First-principles data

According to B3LYP-D4/C-PCM, the second transition state (TS2) in the mechanism by which HF cleaves the Si–O bond of Si(OH)<sub>3</sub>-OSi(OH)<sub>2</sub>F (a cluster representing SiO<sub>2</sub>) in water (3 further explicit waters, etchant at 1 mol/L, associative path; at this point: H transfer) has a Si–O distance to the leaving group of 1.914 Å and a magnitude of the imaginary frequency ν‡ of 328 cm-1.
At the r²SCAN ΔSCF on r²SCAN+rVV10 geometries level, an O atom (in a molecule with no bond to the surface; bonded to C; accepting 2 H bonds from O) of intact adsorbed HCHO on amorphous SiO<sub>2</sub> surface with OH at an areal density of 4.1 nm⁻² (coverage 0.69 per nm²) (remark: not checked against measurements; one small patch, and a learned potential made the glass; the surface is metastable, as it has a lower form; at best metastable, as a reacted form is lower; less sure, as electrons probably drifted into a level that the hole pulls down) shows an O 1s binding energy minus that of O bonded to C in gaseous HCHO of 0.15 eV and a final-state term of ΔBE(O 1s) vs. gas-phase HCHO (reference O bonded to C) of -1.43 eV.
At the HSE06 on r²SCAN geometries level, an H atom (of a hydroxyl; nearest O at 0.999 and 1.66 Å; its O has Zn at 1.94 Å (which has 4 O), In at 2.06 Å (6 O)) at interstitial H (charge +1; as a hydroxyl; nearest metals Zn at 2.3 Å, Zn at 2.5 Å, In at 2.6 Å, In at 2.9 Å and Zn at 2.9 Å) in amorphous In-Zn-O with In:Zn = 1:3 (remark: such values missed their lab check, which had only other elements; a learned potential made the glass; includes a lasting rearrangement of the glass) shows a ²H C_Q of 0.193 MHz and a quadrupole asymmetry parameter η of 0.09.
At the r2SCAN meta-GGA level, a free-standing 4.94 nm thick (110) film of W [Im-3m] (22 atomic layers, 300 K, current along [1-1-1]) (remark: not checked against measurements) shows a ballistic-limit G/W of 55.4 G₀/nm, a ballistic conductance per unit cross-sectional area of 0.870 ×10¹⁵ S/m², a Sharvin conductance per unit area relative to the bulk value of 1.04 and a conductivity normalised by its bulk value at the same constant τ of 0.944.
At the r²SCAN+rVV10 level, HBr adsorbate on a fluorinated wz-ZnO(0001) slab with 5.6 bridging F per nm² (coverage 0.92 per nm², reacted: split into Br (on Zn) and H (on O), 1 Br-H bond opened) (remark: not checked against measurements; the slab has an unscreened polarization field) shows an adsorption energy with surface reaction, referenced to the gas-phase molecule (exothermic negative) of -1.69 eV.
At the HSE06 hybrid DFT level, an O vacancy with added NH near the interface of amorphous HfO2 on amorphous InGa3Zn2O8 (0.2 Å into the amorphous HfO2 from interface 1) (remark: one site in one model; shallow levels aren't counted; the passivant doesn't stay bonded at the defect; includes a wider rearrangement of the stack; a more oxidized form may be more stable) shows an equilibrium charge state for E<sub>F</sub> = E<sub>VBM</sub> of a-InGa<sub>3</sub>Zn<sub>2</sub>O<sub>8</sub> of 6 e.
According to RPBE at r²SCAN's lattice, the N<sub>P</sub>-V<sub>Ga</sub> complex in GaP (charge -1, C3v symmetry, local vibrational mode: the 2nd highest of 2, in a phonon gap) (remark: its lab check passed, but had no case like this; the cell may be too small) has a harmonic wavenumber for a supercell of 64 lattice sites with single-k-point sampling of 291 cm-1.
According to HSE06 (partly with r²SCAN force constants) + T-matrix, Cu on Ge's site in zinc-blende GeSi [F-43m] (ordered model, charge -1) (remark: not checked against measurements; rough, as its electronic state depends on the k-points; the real, disordered material conducts heat much less well; the force constants are rough) has a first (lowest) phonon-scattering resonance frequency, from phase shifts, whether sharp or broad of 1.8 THz.
At the ωB97M-V/SMD//B3LYP-D4 level, the rupture of the Si–H bond in SiH<sub>3</sub>-H by hydrolysis in aqueous medium with H<sub>3</sub>PO<sub>4</sub> as promoter (3 further explicit waters, etchant at 1 mol/L, direct path with no adduct) (remark: this method missed its lab check) shows an electronic energy change on forming the reactant complex from the isolated reactants of -11.4 kJ/mol, a transition-state electronic energy relative to separated reactants, Si-O bond making, Si-H scission and 4 H transfers of 88.3 kJ/mol and an electronic energy of the product complex relative to the isolated reactants of -52.6 kJ/mol.
At the DFT (PBEsol) level, randomly placed Rh atoms on Ta sites in Ta [Im-3m] (3.0 per 100 lattice sites) shows a typical spacing from one rhodium atom to the closest other rhodium atom of 4.71 Å, a typical shortest Rh–Ta distance for each Rh atom of 2.78 Å and a typical spacing from one tantalum atom to the closest other tantalum atom of 2.81 Å.
According to DFT-LDA, yttrium-doped wurtzite ZnO (8.33% of the cation sites) with 4.17% compensating cation vacancies (stress-free, one quasi-random Zn42Y4O48 cell, uniform polarization reversal through the layered hexagonal structure) (remark: the same calculation in r2SCAN+rVV10 missed its lab check; real films switch at far lower fields) has a theoretical intrinsic coercivity from the steepest slope of the polarization-reversal path, forward of 16.6 MV/cm and an ideal coercive field from the steepest point of the switching energy profile, backward of 18.1 MV/cm.
According to r²SCAN+rVV10//rev-vdW-DF2, HI* + O* → OH* + I* on Mo(110) (10.7 O/nm² precoverage) (1.12 nm² cell) (remark: the same calculation in rev-vdW-DF2 missed its lab check on clean surfaces' barriers; the layer has a lower arrangement that the search missed) has an E<sub>a</sub> relative to separately adsorbed reactants of 0.71 eV, a reverse reaction barrier with respect to separately adsorbed products of 2.09 eV and a ΔΔE_TS (covered − clean, each vs. gas phase) of 1.19 eV.
At the rev-vdW-DF2 level, Ir(C2H4)2Cp adsorbed on Ir(211) precovered with 7.7 CO per nm² (1.82 nm² cell) (remark: this method missed its lab check on clean surfaces; it binds differently on the clean surface) shows an E<sub>ads</sub> − E<sub>ads</sub>(clean surface), positive if weaker of 3.20 eV.
According to binary-encounter-Bethe (BEB) theory on G0W0 levels//ωB97X-D3(BJ), gaseous WSF (name: fluorosulfidotungsten) (remark: not checked against measurements) has a ⟨σ<sub>ion</sub> v⟩ for Maxwellian electrons at kT_e = 2 eV of 4.5e-16 m³/s, a ⟨σ<sub>ion</sub> v⟩ for Maxwellian electrons at kT_e = 3 eV of 3.3e-15 m³/s, a ⟨σ<sub>ion</sub> v⟩ for Maxwellian electrons at kT_e = 5 eV of 1.9e-14 m³/s and a ⟨σ<sub>ion</sub> v⟩ for Maxwellian electrons at kT_e = 10 eV of 8.5e-14 m³/s.
At the LC-ωPBE-D3(BJ)/SMD//B3LYP-D4 level, the aqueous wet-etch step in which two HF together break the Si-N bond of the SiCN model Si(CH<sub>3</sub>)<sub>3</sub>-NHSiH<sub>3</sub> (3 further explicit waters, etchant at 1 mol/L, its parts already together, associative path) (remark: this method missed its lab check) shows a ΔG<sub>RC</sub> relative to isolated reactants (T = 25 °C) of 10.6 kJ/mol, a ΔG‡(TS1) vs. separated reactants (Si–F formation + H transfer, 25 °C) of 34.8 kJ/mol, a ΔG(INT) vs. separated reactants (adduct, 25 °C) of 17.3 kJ/mol and a G<sub>rel</sub> of the product complex (25 °C, reference: infinitely separated reactants) of -31.0 kJ/mol.
According to RPBE on rescaled rev-vdW-DF2 geometries, Al-terminated NiAl(100) with one Al atom in the surface plane replaced by Ti (remark: the same calculation in rev-vdW-DF2 missed its lab check on pure metals) has a solute segregation energy (zero at the corresponding site 5.7 Å deep, negative where this site is more stable) of -0.20 eV.
At the RPBE-D3//r²SCAN+rVV10 level, SiF<sub>4</sub> adsorbed on fluorinated anatase TiO<sub>2</sub>(101), with 5.2 terminal F and 5.2 bridging F per nm² (coverage 0.86 per nm², intact) (remark: not checked against measurements) shows an E<sub>ads</sub> (negative for stable adsorption) of -0.21 eV.
At the r2SCAN meta-GGA level, the Nb<sub>Hf</sub>-H<sub>i</sub> complex in monoclinic HfO<sub>2</sub> [P2<sub>1</sub>/c] (charge -1, C1 symmetry, local vibrational mode: the 2nd highest of 3) shows a change in harmonic wavenumber upon deuteration at the defect's H site of -338.0 cm-1 and a ν(H)/ν(D) (harmonic, H → D at the defect) of 1.373.
At the r²SCAN+rVV10 on rev-vdW-DF2 geometries level, an ordered monolayer of the carboxylic acid C7H6O2 (R-COOH → RCOO* + H*, R = phenyl, H* on a surface anion) on bare (001)-oriented monoclinic ZrO<sub>2</sub> surface (2.48 molecules per nm², 2 per cell) (remark: this kind of calculation missed its lab check; such changes were mostly too negative; the surface may rebuild to a lower form; includes a rearrangement of the surface) shows a WF shift vs. uncoated substrate (flat-band vacuum-level step) of -1.82 eV.
At the HSE06 on r²SCAN geometries level, an O atom (bonded to 3 Ga; 2.56 Å from the defect) (the higher in coupling of 2 such) at an O vacancy holding one H (charge +1; as H on metal; the missing O was bonded to 3 Ga; nearest metals Ga at 1.7 Å, Ga at 2.1 Å, Ga at 2.3 Å, Ga at 3.3 Å and Ga at 3.3 Å) in amorphous Ga<sub>2</sub>O<sub>3</sub> (remark: such values missed their lab check; a learned potential made the glass) shows a ¹⁷O quadrupolar coupling constant C_Q of 5.75 MHz.
According to r2SCAN meta-GGA, amorphous Al<sub>2</sub>SiO<sub>5</sub> with one added Co atom (charge +3, mean over cells' lowest sites) (remark: this method missed its lab check; a learned potential made the glass; charge or spin leaves the guest in some cells) has a d<sub>min</sub>(Co–X), X = any neighbouring atom of 1.85 Å.
At the r²SCAN on HSE06 geometries level, the Ca<sub>Si</sub> defect in 4H-SiC (4H polytype, charge -1, spin 1/2, on the quasi-cubic site of Si, about Cs symmetry, nucleus: Ca with 5 C at 2.23 to 2.95 Å, part of the defect, 2.23 Å from the atom with the most spin) (remark: the isotropic part lacks core polarization) shows an A<sub>iso</sub>(⁴³Ca) of -10.7 MHz and an anisotropic ⁴³Ca hyperfine constant b (A∥ = a + 2b) of -8.67 MHz.
At the HSE06 hybrid DFT level, a Ga DB (N_3 back-bonds) with added O, Si<sub>3</sub>N<sub>4</sub> on polar Al<sub>0.25</sub>Ga<sub>0.75</sub>N, near-interface (0.6 Å into the Al0.25Ga0.75N from interface 1, the metal face, (0001), of Al0.25Ga0.75N against Si3N4) (remark: one site in one model; the defect moves or rebonds away from this site; the site was built around H, so may be tight; a lower structure may be missing; the passivant also bonds to other atoms; not checked against measurements) shows an E<sub>bind</sub> of O (isolated-atom reference, positive = stable against loss of the atom), same charge -1 with and without the atom of 7.09 eV and an E<sub>b</sub> vs. free O atom (E<sub>F</sub> = E<sub>c</sub> of Al<sub>0.25</sub>Ga<sub>0.75</sub>N, > 0 if bound) of 7.09 eV.
According to RPBE on rescaled r²SCAN geometries, an unsupported 1.08-nm-thick nanosheet with (0001) faces, made of Os [P6<sub>3</sub>/mmc] (5 atomic layers, with 7.7 Cl atoms/nm² adsorbed in an ordered layer on the top face, 300 K, current along [1-100]) (remark: not checked against measurements; the adsorbed atoms are so close that they probably repel and overlap) has a conductance per unit width in the ballistic limit (Fermi energy shifted by -0.2 eV) of 15.7 G₀/nm, a conductance per unit width in the ballistic limit (Fermi energy shifted by -0.1 eV) of 16.9 G₀/nm, a conductance per unit width in the ballistic limit (Fermi energy shifted by +0.1 eV) of 17.5 G₀/nm and a conductance per unit width in the ballistic limit (Fermi energy shifted by +0.2 eV) of 18.2 G₀/nm.